formula	symmetry	method	calculated band gap Eg [eV]
NaCuAl2Se4	I-4	r2SCAN meta-GGA	1.83